Simulation summary

Within PBEsol on HSE06 geometries, Al on La's site next to Al on La's site in hexagonal La2O3 (P-3m1) (charge +1, spin 1/2, about C1 symmetry, nucleus: La with 7 O at 2.35 to 2.81 Å, 2.81 Å from the atom with the most spin, mean of 2 alike) (remark: the isotropic part lacks core polarization) is found to have an isotropic part of the ¹³⁹La hyperfine tensor of -7.88 MHz and an anisotropic ¹³⁹La hyperfine coupling constant b (A∥ = a + 2b) of -0.65 MHz.